{"compound": "rutile SnO₂", "space_group": "P4₂/mnm", "system": "complex formed by the H interstitial and substitutional Zn on the Sn site (Hᵢ–Zn_Sn), charge -1, C1 symmetry, local vibrational mode: the highest of 2, mainly a stretch of O-H", "method": "HSE06 at r²SCAN's lattice", "remark": "rough, as the stretch pulls hard on its neighbours", "harmonic vibrational frequency [cm-1]": 3514}
{"compound": "amorphous SiO₂ with 4.1 OH/nm²", "system": "band of the O-H stretch of hydrogen-bonded OH bonded to Si (one mode per cell) at the reacting site before the step O-H* + O-HfI3* → (O)2HfI2* + HI (earlier: HfI4 binds at O-H and loses I as HI), cell area 1.5 nm²", "method": "PBEsol", "remark": "such values missed their lab check in r2SCAN+rVV10; one small patch, and a learned potential made the glass", "harmonic frequency [cm-1]": 3326}
{"compound": "adsorbate-free Mo(110)", "system": "band of the scissor of CH2 bonded to C and Zn (one mode per cell) at the reacting site after the step ZnEt2 → ZnEt* + Et*, cell area 1.1 nm²", "method": "PBEsol", "remark": "such values missed their lab check in r2SCAN+rVV10; the product may have lower forms", "harmonic frequency [cm-1]": 1374}
{"compound": "adsorbate-free Ir(111)", "system": "band of the antisymmetric deformation of CH3 bonded to Ir (2 modes per cell) at the reacting site before the step Me* + H* → CH4 (earlier: CH4 dissociates at a bond to H), cell area 1.0 nm²", "method": "r²SCAN+rVV10", "remark": "such values missed their lab check in r2SCAN+rVV10", "intensity-weighted band centre (harmonic) [cm-1]": 1420, "harmonic band position after H → D exchange [cm-1]": 1033}
{"compound": "amorphous InGaZnO4 with 6.9 OH per nm²", "system": "band of the O-H stretch of hydrogen-bonded OH bonded to Ga and In (one mode per cell) at the reacting site after the step O-ZrCl3* + H2O → O-ZrCl2(OH)* + HCl (earlier: ZrCl4 binds at O-H and loses Cl as HCl), 1.2 nm² cell", "method": "rev-vdW-DF2", "remark": "such values missed their lab check in r2SCAN+rVV10; one small patch, and a learned potential made the glass; other bonds also changed, which the equation doesn't show; the product may have lower forms", "harmonic frequency [cm-1]": 3153}
{"compound": "adsorbate-free Ru(0001)", "system": "band of the symmetric C-H stretch of CH3 bonded to C (one mode per cell) at the reacting site after the step AlMe2(OiPr) → AlMe(OiPr)* + Me*, cell area 1.0 nm²", "method": "rev-vdW-DF2", "remark": "such values missed their lab check in r2SCAN+rVV10; the product may have lower forms", "harmonic frequency [cm-1]": 2940}
{"compound": "hydroxylated α-Al2O3(0001), with 15.3 bridging OH per nm²", "system": "band of the bend of OH bonded to two Al (2 modes per cell) at the reacting site before the step O-H* + O-Hf(OH)3* → (O)2Hf(OH)2* + H2O (earlier: HfCl4 binds at O-H and loses Cl as HCl, then H2O replaces the grafted group's Cl with OH, releasing HCl (three times)), 1.4 nm² cell", "method": "rev-vdW-DF2", "remark": "such values missed their lab check in r2SCAN+rVV10", "intensity-weighted band centre (harmonic) [cm-1]": 970}
{"compound": "2H-MoS2", "space_group": "P63/mmc", "system": "F on S's site next to N on S's site, 2H polytype, at the measured lattice, charge -1, Cs symmetry, local vibrational mode: the highest of 5", "method": "r2SCAN", "harmonic vibrational frequency [cm-1]": 595, "localised-mode wavenumber in the harmonic approximation for ¹⁵N rather than ¹⁴N on the defect's N site [cm-1]": 576}
{"compound": "amorphous HfO₂ with 6.7 OH/nm²", "system": "band of the bend of OH bonded to two Hf (the highest in wavenumber of 4 such; one mode per cell) at the reacting site before the step O-H* + HfCl4 → O-HfCl3* + HCl, cell area 1.2 nm²", "method": "r²SCAN+rVV10", "remark": "such values missed their lab check in r2SCAN+rVV10; one small patch, and a learned potential made the glass", "harmonic frequency [cm-1]": 929, "harmonic band position after H → D exchange [cm-1]": 690}
{"compound": "GaAs", "system": "complex formed by a Ga monovacancy and substitutional B on the Ga site (V_Ga–B_Ga), charge -1, Cs symmetry, local vibrational mode: the highest of 3, mainly a stretch of As-B", "method": "HSE06 at r²SCAN's lattice", "harmonic mode frequency ω (64-site supercell, Brillouin zone sampled at one point) [cm-1]": 524}
{"compound": "GaP", "system": "complex formed by substitutional O on the P site and substitutional O on the P site (O_P–O_P), charge -2, C1 symmetry, local vibrational mode: the highest of 5, mainly a stretch of Ga-O", "method": "PBEsol at r²SCAN's lattice", "remark": "the cell may be too small", "harmonic mode frequency ω (64-site supercell, Brillouin zone sampled at one point) [cm-1]": 579}
{"compound": "uncovered AlN(101̄0)", "system": "band of the torsion of CH3 bonded to N (mixed with the motion of the slab's own bonds; 5 modes per cell) at the reacting site after the step Hf(NMe2)4 → Hf(NMe2)3* + NMe2*, cell area 0.9 nm²", "method": "rev-vdW-DF2", "remark": "the product may have lower forms; less sure, as it couples to atoms that were held", "intensity-weighted band centre (harmonic) [cm-1]": 320}
{"compound": "zinc-blende ZnS(110) slab bearing two intact H₂S, one SH and one H for every three surface Zn atoms", "system": "band of the wag of SH2 bonded to Zn (the lower in wavenumber of 2 such; 2 modes per cell) at the reacting site before the step S-H* + SiMe3(NMe2) → S-SiMe3* + HNMe2, cell area 1.2 nm²", "method": "PBEsol", "intensity-weighted band centre (harmonic) [cm-1]": 552}
{"compound": "Si(001)-(2×1) surface terminated with hydrogen except at the reaction site", "system": "band of the Ge-Si stretch of SiH3 bonded to Ge (one mode per cell) at the reacting site after the step Si2H6(g) → SiH3* + SiH3* (at neighbouring atoms of two dimers in one row (bare Si and bare Ge)), cell area 2.4 nm²", "method": "PBEsol", "remark": "the product may have lower forms; less sure, as it couples to atoms that were held", "harmonic frequency [cm-1]": 341}
{"compound": "β-Si3N4(0001) with 6.0 NH2 and 6.0 NH per nm²", "system": "band of the symmetric Si-N stretch of NH bonded to two Si (mixed with the antisymmetric Si-O stretch of O bonded to C and Si; the lower in wavenumber of 2 such; one mode per cell) at the reacting site after the step N-H* + Si(nPr)(OMe)3 → N-Si(nPr)(OMe)2* + MeOH, 1.5 nm² cell", "method": "PBEsol", "remark": "such values missed their lab check in r2SCAN+rVV10; the product may have lower forms", "harmonic frequency [cm-1]": 751}
{"compound": "GaN", "system": "complex formed by substitutional Mg on the Ga site and substitutional Fe on the Ga site (Mg_Ga–Fe_Ga), charge -1, Cs symmetry, local vibrational mode: the 3rd highest of 3, in a phonon gap", "method": "HSE06 at r²SCAN's lattice", "remark": "its lab check passed, but had no case like this", "harmonic vibrational frequency [cm-1]": 365}